First-principles data

compound & space group & system & functional & remark & adsorption energy per H atom (against ½ H2, negative if bound, without zero-point energy) [eV] \\
\hline
Cu & Fm-3m & free-standing 3.1 nm thick (111) film, 15 atomic layers, with 9 H atoms/nm² adsorbed in an ordered layer on the top face & PBEsol on rescaled r2SCAN geometries & not checked against measurements & -0.38 \\
copper dialuminide (CuAl₂) & I4/mcm, tetragonal & suspended (110)-oriented film, 0.99 nm in thickness,, atomic layers: 9, termination: Al on both faces, as-cut spacing to next Al layer: 1.35 Å, adsorbate: ordered H on top face, coverage: 4.9 atoms/nm² & r²SCAN & not checked against measurements & -0.36 \\